When Ba3(AsO4)2 in R-3m is calculated with an optimally tuned hybrid (PBE-based, with a spin-orbit correction), the calculated lowest direct band gap minus fundamental band gap from the optimally tuned hybrid is 0.22 eV.
When AgAuO2 in C2/m is calculated with an optimally tuned hybrid (PBE-based, with a spin-orbit correction), the calculated lowest direct band gap minus fundamental band gap from the optimally tuned hybrid is 0.19 eV.